trigonal Cu2InAlO4 in #164, biaxial ε∥ = +2%, (10-10) plane / DFT (PBEsol) / energy relative to the unstrained structure: 9.508 meV per atom / mean biaxial stress (tension positive): 6.363 GPa
tetragonal Na2Si2O5 in #123, biaxial ε∥ = -1%, (100) plane / DFT-LDA / energy relative to the unstrained structure: 0.006 meV per atom / mean biaxial stress (tension positive): -0.462 GPa
monoclinic Mg2CdZnO4 in #6, [001]–[010] shear strain: +2.25% / DFT (PBEsol) / energy relative to the unstrained structure: 0.617 meV per atom / shearing stress (τ): 0.682 GPa
ordered In0.5Ga0.5Se, 2D form, +1% equibiaxial in-plane strain / MACE-MPA-0 (machine-learned potential) / energy relative to the unstrained structure: 1.621 meV per atom / mean normal membrane stress (tension positive): 0.743 N/m
orthorhombic Ag5PS4Cl2 in #38, [001]–[100] shear strain: +2.25% / DFT (PBEsol) / energy relative to the unstrained structure: 0.420 meV per atom / shearing stress (τ): 0.296 GPa
orthorhombic Ag3Cu3Sn2 in #25, biaxial ε∥ = +0.75%, (100) plane / r2SCAN meta-GGA (remark: doubtful) / energy relative to the unstrained structure: 0.439 meV per atom
Cd2SSe in P3m1, -1.5% biaxial strain in the (11-20) plane / DFT (PBEsol) / energy relative to the unstrained structure: 2.986 meV per atom / mean biaxial stress (tension positive): -1.062 GPa
orthorhombic WP2, [010]–[001] shear strain: +2.4% / PET-MAD-S 1.6 (machine-learned potential) / energy relative to the unstrained structure: 3.356 meV per atom / shearing stress (τ): 2.999 GPa